DFT results

crystal & space group & case & functional & remark & result \\
\hline
the gas-phase dissociation HfOCl2 → HfCl2 + O & - & - & CCSD(T)//ωB97X-D3(BJ) & not checked against measurements; spin-contaminated & bond dissociation energy at 0 K 7.24 eV \\
low-density amorphous InGaZnO₄ (5.53 g/cm³) & - & O atom (bonded to 1 In and 2 Zn; 3.83 Å from the defect) at interstitial H (charge +1; as a hydroxyl; nearest metals Zn at 2.4 Å, Ga at 2.6 Å, Ga at 2.6 Å, In at 3.1 Å and Zn at 3.2 Å) & HSE06 on r2SCAN geometries & such values missed their lab check; a learned potential made the glass & quadrupole coupling C_Q of ¹⁷O 4.44 MHz \\
bare (110) face of molybdenum & - & reaction [CHO2]* + MoCl5 → Cl* + [CHO2]MoCl4* at a full inhibitor layer of HCOOH (bound by HCOOH → CHO2* + ½ H2; 7.2 per nm²), 1.54 nm² cell, gas at 10 Pa & transition-state theory on rev-vdW-DF2//r2SCAN+rVV10 & not checked against measurements; each molecule is taken to wait as the bound ion; from a constrained structure, not a true saddle; the constraint may raise the top; with estimated vibrations & log10 of the reverse rate constant in s⁻¹ (400 °C) 9.9 \\
splitting of a free InClBr₂ molecule into neutral InClBr and Br fragments & - & - & PBE0-D3(BJ)//ωB97X-D3(BJ) & not checked against measurements & bond dissociation energy at 0 K 3.12 eV \\
amorphous SiO2 with 4.1 OH per nm² & - & TiCl4 adsorbed on a full inhibitor layer of acetic acid (bound by AcOH + OH* → C2H3O2* + H2O; 3.4 per nm²), less one molecule per cell,, 1.45 nm² cell & ωB97M-V//r2SCAN+rVV10 & not checked against measurements; one patch of a glass that a learned potential made; the slab has a lower form & molecular adsorption energy (negative if bound) -0.87 eV \\
a-Si₃N₄ with 4.3 NH₂/nm² and 4.3 NH/nm² & - & reaction N-H* + RuO4 → N-RuO3(OH)*, 1.16 nm² cell & optB88-vdW//r2SCAN+rVV10 & r2SCAN+rVV10 missed its lab check on barriers; a lower path may exist; a spin crossing wasn't calculated; an electron probably moves on adsorption; its edge-sharing tetrahedra may be unusually reactive; its electronic state is in doubt; one patch of a glass that a learned potential made; the slab has a lower form & activation barrier (from the adsorbed state) 1.22 eV \\
SiCl₄* on rutile GeO₂(110) fluorinated with 5.6 on-top and 5.6 bridging F per nm² & - & coverage 0.93 per nm², intact & r2SCAN+rVV10 & not checked against measurements; depends on the slab's thickness & adsorption energy (negative if bound) -0.38 eV \\
bare, unpassivated (101̄0) AlN & - & surface N atom (bonded to 3 Al, and to Si of the adsorbate; 0.1 Å above the adsorbate-free surface's top heavy atom) beside reacted SiH2Cl2 (split into ClH2Si (on Al and N) and Cl (on Al)), coverage 1.08 per nm² & r2SCAN on r2SCAN+rVV10 geometries & other products may be lower & Bader charge of N (ground state) -2.37 e; Bader charge of N (with the core hole, counting its charge) -1.77 e \\
Si₂N₂O & Cmc2₁ & oxygen-site vacancy (V_O), net spin 0 μB at charge +2 and 1 μB at charge +1 & HSE06 hybrid DFT & one charge is never the lowest (negative U); such energies were too low in their lab check & vertical emission energy if radiative (electron capture at charge +2) 2.62 eV; vertical photoionization energy (hole release from charge +2) 3.98 eV \\
a 4-layer stack of InSe in AbbA BccB AbbA BccB stacking & - & sites lettered from the bottom, anions in capitals, doped by two symmetric gates, carriers at 300 K, atoms held fixed & rev-vdW-DF2 & not checked against measurements & share of the carriers on layer 1 from the bottom with 0.3×10¹³ electrons per cm² 0.23; share of the carriers on layer 2 from the bottom with 0.3×10¹³ electrons per cm² 0.28; share of the carriers on layer 3 from the bottom with 0.3×10¹³ electrons per cm² 0.26; share of the carriers on layer 4 from the bottom with 0.3×10¹³ electrons per cm² 0.23; share of the carriers on layer 1 from the bottom with 1×10¹³ electrons per cm² 0.23; share of the carriers on layer 2 from the bottom with 1×10¹³ electrons per cm² 0.28 \\
pair of neutral P and Nb atoms in vacuum & - & lowest electronic state found & scalar-relativistic r2SCAN & - & energy of the next electron configuration found above the lowest (1.8 Å apart) 0.24 eV; energy of the next electron configuration found above the lowest (2 Å apart) 0.27 eV \\
ZrO₂ (Pca2₁) doped with C at 6.25% of the cation sublattice & - & stress-free, one quasi-random Zr30C2O64 cell, single domain, axis 1 the long one and 3 along the polarization as counted from fluorite & r2SCAN meta-GGA & not checked against measurements & piezoelectric constant d33 -0.2 pm/V; piezoelectric constant d31 -3.9 pm/V; piezoelectric constant d32 -2.6 pm/V; piezoelectric constant d15 -3.6 pm/V; piezoelectric constant d24 7.6 pm/V; piezoelectric constant d33,f of a clamped film (along c) -2.10 pm/V \\
CHC on Ru(101̄5) & - & 1.35 nm² cell & optB88-vdW//rev-vdW-DF2 & - & mean formation energy per adsorbate (8.9 per nm², against CH4(g) and H2(g)) 2.25 eV \\
OH⁻ attack on a Si(OH)₃-NHBH₂ cluster representing SiBN with Si–N bond rupture in aqueous medium & - & 3 further explicit waters, etchant at 1 mol/L, associative path & ωB97M-V/SMD//B3LYP-D4 & this method missed its lab check; the change with temperature is unreliable; ωB97M-V's Si-N barriers are far below those from measured etch rates & Gibbs energy barrier at 80 °C (largest rise from the reactants or any minimum reached first) 69.5 kJ/mol; log10 of the Eyring rate per bond in s⁻¹ (80 °C, 1 mol/L of etchant) 2.6 \\
(112̄0)-oriented 180° domain wall in Al₀.₆₆₇Yb₀.₃₃₃N with the wurtzite structure & - & the armchair inversion boundary, one random arrangement of 240 sites & LDA on r2SCAN+rVV10 geometries & not checked against measurements & wall energy 223 mJ/m² \\
wurtzite-structure ZnO containing 4.17 at.% sodium and 4.17 at.% yttrium relative to total cations & - & stress-free, one quasi-random Zn44Na2Y2O48 cell & r2SCAN+rVV10 & not checked against measurements & lattice constant a 3.266 Å; lattice constant c 5.198 Å \\
Si & - & tin-carbon pair (Sn_Si–Cᵢ), charge +1, spin 1/2, about Cs symmetry & DD-PBE0 on HSE06 geometries & sensitive to the k-mesh & net spin on all the C atoms 0.45 electrons; net spin on all the Si atoms 0.55 electrons; net spin on all the Sn atoms 0.00 electrons \\
gas-phase dissociative ionization e⁻ + AlCl(NMe3) → Al(NMe3) + Cl⁺ + 2 e⁻ & - & - & PBE0-D3(BJ)//ωB97X-D3(BJ) & not checked against measurements & thermochemical threshold energy at 0 K 18.02 eV \\
OH-covered Cu₂O(100) (5.6 bridging OH per nm²), a model for native Cu oxide & - & reaction MoCl5 → MoCl4* + Cl*, 1.43 nm² cell & optB88-vdW//r2SCAN+rVV10 & not checked against measurements; the product is barely a minimum & reaction energy (from the separated reactants to the adsorbed products) -1.63 eV \\
amorphous hydrogenated silicon nitride (SiN:H) with 20 atomic percent hydrogen (simulation cell Si₄₄N₆₂H₂₆) & - & reaction Si-H + H2 → Si-H + H2 of one molecule with one Si-H bond, at one 1.47 Å bond picked as typical, with the attacked Si bonded to 1 H and 3 N, and the leaving H to 1 Si & PBE0-D3(BJ) on r2SCAN+rVV10 geometries & barely checked against measurements; the glass is a bond-switching model; other bonds change too; probably about 0.2 eV too low, to judge by coupled cluster on molecules & transition-state energy (relative to the free gas and the empty glass) 2.55 eV; activation barrier (from the molecule's lowest state beside the bond) 2.63 eV \\
Ge_Ga-H complex near the a-SiO₂/a-InGaZnO₄ interface & - & 2.5 Å into the amorphous InGaZnO4 from interface 1 & r2SCAN meta-GGA & one site in one model; this method missed its lab check & O-H bond length (charge state +2) 1.009 Å; harmonic O-H stretch wavenumber (charge state +2) 2879 cm-1; anharmonic O-H stretch wavenumber (charge state +2) 2384 cm-1; harmonic O-D stretch wavenumber (charge state +2) 2096 cm-1; anharmonic O-D stretch wavenumber (charge state +2) 1848 cm-1 \\
the gas-phase ion-pair formation e⁻ + WMe → W⁺ + CH3⁻ + e⁻ & - & - & CCSD(T)//ωB97X-D3(BJ) & not checked against measurements & thermochemical threshold energy at 0 K 10.18 eV \\
zinc-blende GaP & F-43m & Tc on Ga's site, net spin 0 μB at charge 0 and 1 μB at charge -1 & DD-r2SCAN & from an extrapolated curve; such barriers missed their lab check, and real ones can be far lower & classical capture barrier from the configuration-coordinate curves (electron capture at charge 0) 0.31 eV \\
InP & - & platinum interstitial (Ptᵢ) & HSE06 hybrid DFT & a lower state may be missing; this method missed its lab check on levels & zero phonon line (electron capture at charge +1) 1.03 eV; relaxation energy (electron capture at charge +1) 0.19 eV; mean phonon energy (electron capture at charge +1) 26 meV; lower bound on the Huang Rhys factor (electron capture at charge +1) 7.2; classical barrier to nonradiative capture (electron capture at charge +1) 0.93 eV; emission peak if radiative (electron capture at charge +1) 0.84 eV \\